Computed values

According to r2SCAN meta-GGA, Cr3 Ir1 Zr2 in Cmcm has a Curie Weiss temperature of -1170 K.
At the r2SCAN+U level, YCoW2O8 in P2 shows a hole mass (at 4° from [101]) of 18 m_e and a hole mass (along b) of 20 m_e.
At the r2SCAN+U level, Rb3Ca2UO6 in C2/m shows a net moment of 0.08 μB/atom.
At the r2SCAN meta-GGA level, Au5 Cs6 I1 in C2/m shows a volume of 50.0 Å³/atom.
At the r2SCAN meta-GGA level, B2 Rh2 Y1 in Fddd shows an interband ε2 (0.5 eV) of 50, an interband ε2 (0.75 eV) of 27, an interband ε2 (1 eV) of 16, an interband ε2 (1.25 eV) of 12, an interband ε2 (1.5 eV) of 13 and an interband ε2 (2 eV) of 13.
According to r2SCAN meta-GGA, Ag1 Ga1 Sr1 in C2/m has a permittivity at 633 nm (ε1) of -3.1 and a permittivity at 633 nm (ε2) of 16.
According to r2SCAN meta-GGA, Cu4 Ni1 Zn4 in I4/mmm has a width of hyperbolic range of 0.00 eV and a mean interband ε2 from 800 to 2500 nm of 12.
According to r2SCAN meta-GGA, Ba2 Cu1 N2 in I4/mmm has a reflectance (450 nm) of 18 %, a reflectance (550 nm) of 16 %, a reflectance (633 nm) of 15 % and a reflectance (650 nm) of 15 %.
According to r2SCAN+rVV10, Ba3 Br5 Cl1 in C2/c has an electron mass (along b) of 0.75 m_e, an electron mass (at 2° from c) of 0.76 m_e and an electron mass (at 2° from the normal to the bc plane) of 0.80 m_e.
According to r2SCAN+U, Li2VO2F in C2/m has an electron density of states mass of 4.9 m_e, an effective density of conduction states at 300 K of 2.7e+20 per cm³, a distance to the next conduction band of its spin of 0.98 eV, a hole mass of 3.4 m_e, a hole density of states mass of 6.5 m_e and an effective density of valence states at 300 K of 4.2e+20 per cm³.
At the r2SCAN meta-GGA level, Cu2 Rh7 Y3 in R-3m shows an elastic constant (C11) of 267 GPa, an elastic constant (C12) of 137 GPa, an elastic constant (C13) of 107 GPa, an elastic constant (C33) of 283 GPa, an elastic constant (C44) of 45.1 GPa and an elastic constant (C14) of 17.7 GPa.
According to r2SCAN+U, Ca1 Ni1 O12 P4 in C2/c has an electrons per atom (filled shells, Ni 3d) of 8.2, a band centre from the valence band top (filled shells, Ni 3d) of -1.84 eV, an electrons per atom (filled shells, P 3p) of 1.1, a band centre from the valence band top (filled shells, P 3p) of -5.76 eV, an electrons per atom (filled shells, O 2p) of 5.1 and a band centre from the valence band top (filled shells, O 2p) of -2.94 eV.